First-principles data

According to DFT (r2SCAN), an O atom (bonded to 1 In and 2 Ga; 2.93 Å from the defect) at an O vacancy holding two H (charge 0; as two H on metals; the missing O was bonded to 2 In and 1 Zn; nearest metals In at 2.0 Å, Zn at 2.1 Å, In at 2.1 Å, Zn at 3.6 Å and Zn at 3.6 Å) in a-InGaZnO4 at a low density of 5.53 g/cm³ (remark: not checked against measurements; a learned potential made the glass; with the core hole its sign may differ) has an initial-state O 1s binding-energy shift (relative to its element's mean in the defect-free film) of -0.06 eV and an initial-state O 1s binding-energy shift (relative to the same atom without the defect) of 0.02 eV.